Computed values

compound & space group & functional & spectral reflectance R(λ) at 450 nm [%] & spectral reflectance R(λ) at 550 nm [%] & spectral reflectance R(λ) at 633 nm [%] & spectral reflectance R(λ) at 650 nm [%] \\
\hline
Ca2Ni4ZnGe3 & P-4m2 & r²SCAN & 50 & 55 & 63 & 63 \\
ZrPd14Au & P4/mmm & r²SCAN & 59 & 62 & 68 & 68 \\
Cs2CoBr4Cl2 & Immm & r2SCAN+U+rVV10 & 18 & 9 & 5 & 5 \\
Hf2Ni2Pd & P4/mbm & r²SCAN & 45 & 54 & 55 & 55 \\